Calculated properties

Compound; System; Functional; Zn–S nearest-neighbour bond length for charge +1 [Å]; Distance of the Zn atom from the lattice site, charge +1 [Å]; Zn–S nearest-neighbour bond length for charge -1 [Å]; Distance of the Zn atom from the lattice site, charge -1 [Å]
stibnite Sb2S3; Zn incorporated on the Sb sublattice (Zn_Sb), 4c site, 6-fold coordinated by sulfur, average site–S distance 2.84 Å; r2SCAN+rVV10; 2.32; 0.77; 2.25; 1.07